According to r2SCAN+D3(BJ), a neutral Sn-on-S antisite (site 8 of 8) in SnTiHf₂S₈ (P3m1, No. 156) (simulation box of 36 atoms) (remark: doubtful) has a cell spin magnetic moment of 0.052 μB and a maximum spin magnetic moment on a single atom of 0.050 μB.
At the r2SCAN+D3(BJ) level, a 2D sheet of TiHfSe₄ (C2/m, No. 12) (1L nanosheet) shows an average nearest-neighbor distance of 2.588 Å, a thickness excluding van der Waals radii of 3.112 Å, a unit-cell parameter a of 3.658 Å and a lattice parameter b of 6.331 Å.
According to r2SCAN meta-GGA, a neutral H interstitial in Y4RuIr2 (R-3m) (28-atom cell) has a displacement d_max of the most displaced host atom of 0.073 Å.
At the r2SCAN meta-GGA level, the (110) surface of RbBaHgBi (F-43m) (8.9 Å film) shows a CBM depth below vacuum of 2.35 eV.
According to SOGGA, La3CBi (Pm-3m) has a density of states N(E) averaged over approximately EF ± 0.4 eV of 0.725 states/eV per atom, an arithmetic mean of the Voigt and Reuss shear moduli of 41.17 GPa, a VRH Young's modulus of 102.5 GPa, a C11 of 137.8 GPa, a C12 of 31.59 GPa and a C44 of 34.70 GPa.
At the HSE06 hybrid DFT level, a neutral As-site vacancy (site 6 of 8) in Al₄Ga₃InAs₈ (Pm, No. 6) (64-atom host supercell, chemical potentials taken from the elemental phases) (remark: doubtful: it includes the strain energy of another functional's geometry) shows a defect formation enthalpy ΔHf of 4.65 eV.
At the HSE06 hybrid DFT level, a neutral As-on-Pt antisite in PtMgAs (F-43m, No. 216) (simulation box of 48 atoms) (remark: doubtful) shows a density of states N(E) averaged over approximately EF ± 0.4 eV of 0.308 states/eV per atom.
According to DFT (PBEsol), Ru₅V₇ (Cmmm, No. 65) has a density of states N(E) averaged over approximately EF ± 0.4 eV of 1.094 states/eV per atom, an arithmetic mean of the Voigt and Reuss shear moduli of 114.5 GPa, a VRH Young's modulus of 300.7 GPa, a νH of 0.313, a longitudinal acoustic velocity (polycrystalline average) of 6.774 km s⁻¹ and a transverse sound velocity vt of the polycrystalline aggregate of 3.534 km s⁻¹.
At the DFT (PBEsol) level, Ga substituting for Al in AlV₇ (R-3m, No. 166) (substitution level 1/4) shows a substitutional energy of -0.17 eV.
At the HSE06 hybrid DFT level, K₃BAs₂(110) (C2/c, No. 15) (film 12.6 angstroms in thickness) shows a CBM depth below vacuum of 1.45 eV.
According to PBEsol+DMFT, ZrTi2WC4 (C2/m) has a calculated energy gap of 0.00 eV.
According to r2SCAN meta-GGA, Bi substituting for Ge in AuInBaGe₂ (I4mm, No. 107) (substitution level 1/10) has a substitutional energy of -0.01 eV.
At the DFT (PBEsol) level, ZnLiRbO₂(110) (C2/m, No. 12) (film 12.7 angstroms in thickness) shows a CBM depth below vacuum of 1.66 eV.
According to DFT (PBEsol), Zn₂Zr₃La₂(11-20) (R3m, No. 160) (film 7.6 angstroms in thickness) has a density of states N(E) averaged over approximately EF ± 0.2 eV of 1.171 states/eV per atom.
At the r2SCAN meta-GGA level, a neutral Se-site vacancy (next to 4 Mg) in Zn₃Mg₂SSe₄ (R3m, No. 160) (simulation box of 40 atoms) shows a calculated largest Eg near the Fermi energy of 1.587 eV and a calculated gap between the highest occupied and lowest unoccupied levels of 1.587 eV.
According to DFT (PBEsol), Pb substituting for Bi in BiSn₂Ba₅ (Fmmm, No. 69) (substitution level 1/4) has a substitutional energy of 0.97 eV.
At the r2SCAN+rVV10 level, a neutral Nb interstitial in NbW3S3Se5 (Pm) (24-atom cell) (remark: doubtful: the cells may differ in a second way, such as a distortion that only some of them made, so their differences needn't come from the stated change) shows a displacement d_max of the most displaced host atom of 0.959 Å.
According to HSE06 hybrid DFT, Fr₂Se(110) (Fm-3m, No. 225) (film 11.9 angstroms in thickness) has a calculated energy gap of 1.90 eV.
According to PBEsol+DMFT, Sc₂Ti₂CBi₂(001) (I4/mmm, No. 139) (film 22.3 angstroms in thickness) has a max. long-lived d moment (PM state) of 0.267 μB, a largest instantaneous d-shell magnetic moment of 1.637 μB and a quasiparticle mass renormalisation of 1.152.
At the r2SCAN meta-GGA level, Ge₉C (Cm, No. 8) shows an atomic volume of 20.3 Å³/atom.
At the BEEF-vdW level, WMo9Ge6 (C2) shows a density of states N(E) averaged over approximately EF ± 0.4 eV of 0.699 states/eV per atom.
At the r2SCAN meta-GGA level, Rh₃Ta(0001) (P6₃/mmc, No. 194) (film 8.8 angstroms in thickness) shows an average nearest-neighbor distance of 2.620 Å, a slab thickness d between the centres of the outermost atoms of 6.570 Å and a shortest interatomic contact of 2.595 Å.
At the HSE06 hybrid DFT level, Si substituting for P (10-fold site) in Cs3RbCu2P2 (Pm) (1 in 8) shows a substitutional energy of 2.12 eV.
At the r2SCAN+D4 level, Sb substituting for S (site 3 of 4) in Zn₈S₄Se₃Te (P3m1, No. 156) (substitution level 1/12) (remark: doubtful: the moment doesn't fit the electron count, so bands are partly filled on this k-mesh) shows a cell spin magnetic moment of 0.750 μB and a maximum spin magnetic moment on a single atom of 0.177 μB.
According to r2SCAN meta-GGA, Cl substituting for F in α-cristobalite beryllium fluoride (substitution level 1/16) has a cell parameter along the c axis of 6.631 Å, an average distance from the dopant site to its 2 nearest neighbors of 2.059 Å and a per-atom volume change ΔV/V0 of 11.74 %.
At the DFT (PBEsol) level, SnInAg(11-20) (R3m, No. 160) (film 8.4 angstroms in thickness) shows a γ_surf of 0.39 J/m².
According to HSE06 hybrid DFT, a neutral Au-site vacancy in AgAu₂PdCa₄ (R-3m, No. 166) (simulation box of 32 atoms) has a density of states N(E) averaged over approximately EF ± 0.4 eV of 0.470 states/eV per atom.
At the DFT (PBEsol) level, Sn₅SiN₈ (Pm, No. 6) shows an atomic volume of 15.2 Å³/atom.
According to DFT (PBEsol), a neutral Zn-on-Se antisite (next to 4 Zn) in Zn₂Hg₂Se₃Te (P-4m2, No. 115) (simulation box of 32 atoms) (remark: doubtful: the moment doesn't fit the electron count, so bands are partly filled on this k-mesh) has a calculated gap between the highest occupied and lowest unoccupied levels of 0.000 eV.
At the DFT-LDA level, a slab cut parallel to the (001) plane of Nb₂Ta (thickness ≈ 10 Å, Hf substituted for the outermost Nb) shows a WF of 3.67 eV.
According to r2SCAN+D3(BJ)-ATM, S substituting for Br in RbCaBrI2 (P21/m) (1 in 6) has a cell spin magnetic moment of 1 μB.
According to DFT (PBEsol), Mn₆BGe₂ (P-62m, No. 189) has a density of states N(E) averaged over approximately EF ± 0.4 eV of 0.878 states/eV per atom, a DOS spin polarization near EF of 46.48 % and a maximum spin magnetic moment on a single atom of 2.235 μB.